Simulation summary

6-layer WS2 with stacking sequence AbA-BcB-AbA-BcB-CaC-AbA, sites lettered from the bottom, anions in capitals
functional: LDA
remark: not checked against measurements
theoretical band gap: 0.9 eV

SiO2 on 4H-SiC(11-20), O atom (bonded to 2 Si at 1.64 to 1.65 Å with an angle of 144°; 2.4 Å from the defect's centre; 3.9 Å into the amorphous SiO2 from the interface) at an O vacancy (charge 0; 3.9 Å into the amorphous SiO2 from the interface) in a stack
functional: HSE06 ΔSCF
remark: atoms' shifts narrowly missed their lab check; one small model of the interface
O 1s CLS vs. mean BE inside defect-free a-SiO2: -0.20 eV

H absorbed interstitially just under the Sc-terminated ScSi(010) surface, axes c < a < b, the most weakly bound atom of an adsorbed layer of 10.3 H atoms/nm² (6 per cell), with the others left on the surface, most stable site up to 2.15 Å deep
functional: rev-vdW-DF2
maximal host-lattice displacement u_max produced jointly by all H atoms in the cell: 0.30 Å
host-lattice strain energy per cell due to all H atoms: 0.89 eV

hafnon (HfSiO4), interstitial He, in the lowest form on its migration path
functional: HSE06
remark: not checked against measurements
defect relaxation volume for q = 0: 2.5 Å3

GaN, complex formed by a N vacancy defect and an Al-for-Ga substitution, net spin 1 μB at charge +2 and 0 μB at charge +1
functional: DD-r2SCAN + one-dimensional multiphonon theory with HSE06 coupling
remark: one charge is never the lowest (negative U); the pair isn't bound at some charges; from an extrapolated curve; other routes probably dominate; such values missed their lab check badly, and real capture can be far faster
electron capture cross-section σn at 300 K via direct multiphonon emission, defect charge q = +2 before capture: 5.8e-23 cm²

germanium (100)-(2×1) surface with one SH group and one hydrogen atom per dimer and the groups lined up on one side of the row, band of the antisymmetric C-H stretch of CH3 bonded to Si (6 modes per cell) at the reacting site after the step S-H* + SiMe3(NMe2) → S-SiMe3* + HNMe2, 1.3 nm² cell
functional: r2SCAN+rVV10
remark: not checked against measurements; the product may have lower forms
out-of-plane IR intensity per cell: 15 km/mol

Rh(C2H4)2(acac) adsorbate on Rh(111) in the presence of 5.1 pre-adsorbed C2H5 per nm², 1.57 nm² cell, acac: acetylacetonate
functional: rev-vdW-DF2
remark: this method missed its lab check on clean surfaces; it may split as it lands; it binds differently on the clean surface
coverage-induced change in adsorption energy from the clean surface (positive if weaker): 1.77 eV

NiF2 (110), reaction Ni* + 2 F* + H2(g) → Ni vacancy + NiHF(g) + HF(g) at a top Ni atom (originally bonded to 5 F), 1.20 nm² cell
functional: HSE06-D3(BJ)//r2SCAN+rVV10
remark: r2SCAN+rVV10 missed its lab check on which materials etch; a structure isn't fully relaxed
overall reaction energy per atom removed: 5.97 eV

charge-compensated Er-doped tetragonal HfO2 (P42/nmc) with Er on 6.25% of cation sites and vacancies on 1.56% of O sites, clamped to the polar phase's (111) plane at 0% biaxial strain, in its own lowest orientation, one quasi-random Hf30Er2O63 cell
functional: r2SCAN+rVV10
remark: this method missed its lab check; the tetragonal cell is distorted, and is tetragonal only on average
total energy relative to the ferroelectric orthorhombic (Pca2_1) film: 39.9 meV per formula unit

gas-phase ligand exchange W((CH3)3CN)2(N(CH3)2)2 + AlH3 → WH((CH3)3CN)2(N(CH3)2) + AlH2(N(CH3)2)
functional: ωB97X-D3(BJ)
ΔS_rxn at 298 K and 1 bar: 18.5 J/(mol K)
reaction zero-point energy change ΔE_ZPE: 9.1 kJ/mol

Ru atom inserted into amorphous CaMgSi2O6, mean over cells' lowest sites
functional: r2SCAN+rVV10 on r2SCAN geometries
remark: not checked against measurements; a learned potential made the glass
transition level ε(3+/4+) measured from the VBM: 0.36 eV
transition level ε(2+/3+) measured from the VBM: 1.40 eV
transition level ε(0/2+) measured from the VBM: 2.81 eV
transition level ε(1−/0) measured from the VBM: 3.25 eV

GaP, Re-for-Ga substitution
functional: r2SCAN with HSE06 band edges
remark: spin-orbit coupling matters here, and is left out; less sure for a partly filled d or f shell
transition level ε(0/1+) measured from the VBM: 0.39 eV
transition level ε(0/1+) measured down from the CBM: 1.87 eV
transition level ε(1−/0) measured from the VBM: 1.73 eV
transition level ε(1−/0) measured down from the CBM: 0.53 eV

2H-MoTe2:Os (P63/mmc, [Os] = 5.4×10²⁰ cm⁻³, 4.17% of Mo sites), bulk layered crystal, periodic array of neutral dopants, at the undoped r2SCAN+rVV10 lattice, site symmetry mm2, no spin-orbit coupling
functional: LAK on r2SCAN+rVV10 geometries
remark: not checked against measurements
energy of the K conduction-band valley above the conduction-band minimum (undoped host): 0.172 eV
doped-minus-undoped energy of the conduction valley at K relative to the conduction band edge: -0.031 eV
Ev − Ev,K (undoped host): 0.025 eV
Δ depth of the K valence valley below the valence band edge, doped vs. undoped: -0.002 eV

gallium zinc oxide (amorphous, 1 Ga per 2 Zn), Ga atom (bonded to 4 O at 1.82 to 1.86 Å) (the higher in coupling of 2 such), defect-free, quenched sample 3
functional: LAK on r2SCAN geometries
remark: such values missed their lab check; a learned potential made the glass
⁷¹Ga quadrupole coupling constant (C_Q): 10.9 MHz

β-Si3N4, complex formed by interstitial H and a Ti-for-Si substitution, net spin 1 μB at charge -2 and 0 μB at charge -3, in a metastable form at charge -2
functional: HISS
remark: a lower electronic state was found; the pair isn't bound at some charges; such barriers missed their lab check, and real ones can be far lower
ΔEb for electron capture, q = -2 (classical, from potential energy curves along the configuration coordinate): 0.14 eV
Marcus barrier for electron capture in charge state -2: 0.14 eV

O-site F dopant in amorphous InGaZnO (In/Ga/Zn = 1/2/1), at an O site originally bonded to Ga at 1.85 Å, Ga at 1.86 Å, In at 2.22 Å
functional: HSE06 (relaxed in HSE06)
remark: a learned potential made the glass; not checked against measurements; one site in one model
Fermi level, counted upwards from the conduction band minimum, at which the ion takes two electrons and parts into a neutral O vacancy and a distant ion (charge +1): 0.66 eV

HfZrO4 (space group P2_1, monoclinic), Ca-for-Zr substitution, an ordered alloy
functional: r2SCAN with HSE06 band edges + a polaron self-interaction correction
remark: a charge may not be stable
zero-phonon line for electron capture in charge state -1: 4.66 eV
relaxation energy for electron capture in charge state -1: 1.11 eV
⟨ħω⟩ (e⁻ capture, initial q = -1): 54 meV
lower bound on the electron–phonon coupling strength (Huang–Rhys S) for electron capture at defect charge -1: 20.5
classical barrier for nonradiative electron capture in the -1 charge state: 2.84 eV
PL band width W(300 K) for electron capture by the -1 state: 0.65 eV

SiHI2* → SiHI* + I* on a RuSi(110) slab (CsCl type, Ru/Si-terminated) with a preadsorbed Si coverage of 14.4 nm⁻², 0.97 nm² cell
functional: harmonic transition-state theory on RPBE//rev-vdW-DF2
log10 of the rate constant of the forward reaction in s⁻¹ at 200 °C: 8.3
log10 of the rate constant of the forward reaction in s⁻¹ at 300 °C: 9.0
log10 of the rate constant of the forward reaction in s⁻¹ at 400 °C: 9.6

Al(CH3)2Cl(ads) on (Al,Ni)-terminated NiAl(110) with CH3(ads) already present at 7.5 nm⁻², 0.94 nm² cell
functional: r2SCAN+rVV10//rev-vdW-DF2
remark: the same calculation in rev-vdW-DF2 missed its lab check on clean surfaces; an adsorbed state may be short-lived; the layer has a lower arrangement that the search missed; it binds differently on the clean surface
coverage-induced change in adsorption energy from the clean surface (positive if weaker): 0.68 eV

trigonal Ni2Al3 (space group P-3m1, trigonal), Ge diffusing by the vacancy mechanism, starting from Ge on Ni's site and a vacancy of Ni, whose lowest pair has Ge moved to Al's site
functional: r²SCAN
remark: not checked against measurements; the host rearranges differently round the pair and the lone vacancy
solute–vacancy binding energy (positive = attractive): 0.24 eV

monoclinic HfO2 (space group P2_1/c, monoclinic), complex formed by an O vacancy defect and an Y-for-Hf substitution, in its lowest form at each charge
functional: DD-r2SCAN
remark: not checked against measurements
Ω_rel for q = -1 with EF at the valence-band maximum: 5.2 Å3
ΔV_rel (q = -1, EF = EC): 4.0 Å3
dE_f/dε_∥ ((001) biaxial strain, tension positive, charge state -1, EF = E_VBM): -107 meV/%
dE_f/dε (uniaxial stress ∥ [100], tensile ε > 0, q = -1, EF = E_VBM): -63 meV/%

H-decorated V_O near the interface of HfO2/SiO2/Si(001), model 2, 1.0 Å into the amorphous SiO2 from interface 1, the upper (001) face of Si against SiO2
functional: TASK
remark: one site in one model; one charge is only metastable; the same calculation in HSE06 missed its lab check
(0/-1) charge transition level above the Si VBM: 1.21 eV

cubic CoSi2 (space group Fm-3m, cubic), decohesion at a (111) layer of interstitial hydrogen atoms, fluorite-type structure, 2.05 H per nm² or 1 per 4 primitive cells of the plane, neutral cell, cut between atomic planes 1.53 Å apart, with Si outermost on both sides
functional: r²SCAN
remark: the guest affects this cut only indirectly
normal traction Tn at rigid opening δ = 0.25 Å: 27.1 GPa
normal traction Tn at rigid opening δ = 0.45 Å: 30.5 GPa
normal traction Tn at rigid opening δ = 0.65 Å: 27.7 GPa
normal traction Tn at rigid opening δ = 0.9 Å: 21.8 GPa
normal traction Tn at rigid opening δ = 1.4 Å: 8.72 GPa
normal traction Tn at rigid opening δ = 2.2 Å: 1.96 GPa

the reaction Si3H8* → SiH3SiHSiH3* + H* on Mo/Si-terminated tetragonal MoSi2(110)
functional: harmonic transition-state theory on optB88-vdW//rev-vdW-DF2
remark: the same calculation in rev-vdW-DF2 missed its lab check on barriers; an adsorbate has partly split; it probably has a faster way to split
log10 of the rate constant of the forward reaction in s⁻¹ at 200 °C: 10.3
log10 of the rate constant of the forward reaction in s⁻¹ at 300 °C: 10.8
log10 of the rate constant of the forward reaction in s⁻¹ at 400 °C: 11.1
log10 of the site-normalized backward rate constant in s⁻¹ at unit coverages, 300 °C: 8.7

SiO2 on Si(001) (model 3), Si dangling bond (backed by three Si, a centre of the Pb family) near the interface, 0.9 Å into the Si from interface 1, total charge 0, reaction: Si-H + HF → Si-F + H2
functional: HISS + transition-state theory with a kT/h prefactor
remark: one path at one site in one model; not checked against measurements
base-10 logarithm of the zero-point-corrected forward rate in s⁻¹ at 125 °C: -7.9
base-10 logarithm of the zero-point-corrected forward rate in s⁻¹ at 400 °C: 0.9

cubic Y2O3 (space group Ia-3, cubic), complex formed by a N-for-O substitution and a F-for-O substitution, charge +1, spin 1/2, about C1 symmetry, nucleus: Y with 4 O at 2.16 to 2.30 Å, 1 N at 2.31 Å and 1 F at 2.53 Å, 2.31 Å from the atom with the most spin
functional: HSE06
remark: the isotropic part lacks core polarization
A_iso(⁸⁹Y): 8.39 MHz
⁸⁹Y uniaxial hyperfine constant (A∥ − a_iso)/2: -0.20 MHz

rutile GeO2 (space group P4_2/mnm, tetragonal), complex formed by a N-for-O substitution and a N-for-O substitution, charge -1, spin 1/2, about C1 symmetry, nucleus: Ge with 2 N at 1.83 to 1.91 Å and 4 O at 1.89 to 2.00 Å, 1.91 Å from the atom with the most spin
functional: r2SCAN on HSE06 geometries
remark: the isotropic part lacks core polarization
a_iso(⁷³Ge): 15.9 MHz
⁷³Ge anisotropic hf coupling A_aniso (A∥ = A_iso + 2A_aniso): 0.49 MHz

bare, unpassivated NiSi(010) (space group No. 62, Pnma setting, b shortest), surface Ni atom (bonded to 5 Si, and to Ta of the adsorbate; level with the adsorbate-free surface's top heavy atom) beside reacted Ta(NMe2)5 (split into C8H24N4Ta (on Ni and Si) and C2H6N (on Ni and Si)), coverage 0.44 per nm²
functional: PBEsol ΔSCF on r2SCAN+rVV10 geometries
remark: its lab check passed, but had no case like this; the thin slab distorts; the surface is metastable, as it has a lower form; its calibration, in a metal, may not carry over; other products may be lower
EB(Ni 2p3/2) (EF = 0, calibrated to one experimental line): 853.29 eV

amorphous In-Ga-Zn oxide (In:Ga:Zn = 2:3:1), O atom (neighbours Ga at 1.84 Å (which has 4 O), In at 2.17 Å (5 O), In at 2.45 Å (5 O), In at 2.47 Å (6 O); 2.49 Å from the defect) at an O vacancy holding two H (charge 0; as two H on metals; the missing O was bonded to 1 In and 2 Ga; nearest metals Ga at 1.8 Å, In at 2.2 Å, Ga at 2.4 Å, Ga at 3.4 Å and Ga at 3.8 Å)
functional: HSE06 on r2SCAN geometries
remark: such values missed their lab check; a learned potential made the glass
¹⁷O C_Q: 2.69 MHz
electric field gradient asymmetry parameter: 0.81

alpha-Al2O3, Be-for-Al substitution, charge +2, spin 3/2, about C3 symmetry, nucleus: Al with 6 O at 1.85 to 1.97 Å, 1.92 Å from the atom with the most spin, mean of 3 alike
functional: HSE06
net unpaired spin inside the atomic Voronoi polyhedron: -0.005 electrons
site-projected net spin of s character (PAW sphere): -0.002 electrons
p-orbital spin population in the atom's PAW sphere: -0.004 electrons
atomic d spin population ρd (PAW sphere): -0.001 electrons

InN (10-10) surface, otherwise clean, reaction NH3(g) + H* → NH2* + H2(g) (exchange with a surface group; the molecule's H atom bonds to the surface group's H atom, and the rest of the molecule stays on the surface) at a surface In atom, 1.61 nm² cell
functional: HSE06-D3(BJ)//r2SCAN+rVV10
remark: not checked against measurements
E_ads before reaction (negative = bound): -1.53 eV
reaction energy from separated reactants to separated products: -0.14 eV
reaction energy from separated reactants to adsorbed products, before desorption: -0.31 eV
desorption energy of the gaseous product: 0.17 eV

calcium- and zirconium-codoped wurtzite AlN, with 8.33% and 8.33% of cation sites occupied, respectively, (0001) film at +1% biaxial strain, one quasi-random Al40Ca4Zr4N48 cell, lowest unconstrained path found for polarization reversal in 48 formula units
functional: HSE06 on r2SCAN+rVV10 geometries
remark: not checked against measurements
polarization reversal barrier: 64.3 meV per formula unit